DFT results

With PBEsol, we obtain for Ba3Ag2Zn4 (C2/m) a formation enthalpy of -0.20 eV atom⁻¹. Calculations on a 2D form of SbGaTe3 (P21/m) (1 monolayer) with rVV10 yield a formation enthalpy of -0.09 eV atom⁻¹. Calculations on Sc5ZrSb6 (C2/m) with PBEsol yield a formation enthalpy of -0.94 eV atom⁻¹. With MS-PBEl, we obtain for In3P2Sb (Cm) (remark: doubtful: it includes the strain energy of another functional's geometry) a formation enthalpy of -0.13 eV atom⁻¹. With MS-B86bl, we obtain for ordered YP0.75Sb0.25 (Cmmm) (remark: doubtful: it includes the strain energy of another functional's geometry) a formation enthalpy of -1.55 eV atom⁻¹. With PBEsol, we obtain for MgAg2SiTe2S2 (C2) a formation enthalpy of -0.42 eV atom⁻¹. Calculations on Hf4NiPd7Sn4 (P-43m) with BEEF-vdW yield a formation enthalpy of -0.63 eV atom⁻¹. Calculations on CoS2O6F2 (P-3) with r²SCAN (remark: doubtful: it includes the strain energy of another functional's geometry) yield a formation enthalpy of -1.57 eV atom⁻¹. Calculations on Hf2Zr4CO2 (C2/m) with SevenNet-0 (machine-learned potential) yield a formation enthalpy of -1.35 eV atom⁻¹. Calculations on Ru4Rh5 (I4/mmm) with LDA (remark: doubtful: it includes the strain energy of another functional's geometry) yield a formation enthalpy of 0.03 eV atom⁻¹. Calculations on Co3Ni5Cu2 (P3m1) with SevenNet-l3i5 (machine-learned potential) yield a formation enthalpy of 0.00 eV atom⁻¹. With OFR2, we obtain for Ge7Si6C3 (R3m) (remark: doubtful: it includes the strain energy of another functional's geometry) a formation enthalpy of 0.38 eV atom⁻¹. With revTPSS, we obtain for CdHgMgO3 (Cc) (remark: doubtful: it includes the strain energy of another functional's geometry) a formation enthalpy of -1.25 eV atom⁻¹. Calculations on CaTa2O6 (C2/m) with PBEsol yield a formation enthalpy of -3.04 eV atom⁻¹. Calculations on HfZr3Ir4Sb4 (P-42m) with r²SCAN yield a formation enthalpy of -0.80 eV atom⁻¹. Calculations on Ti3Nb2Ru5 (P2/m) with optB88-vdW (remark: doubtful: it includes the strain energy of another functional's geometry) yield a formation enthalpy of -0.55 eV atom⁻¹.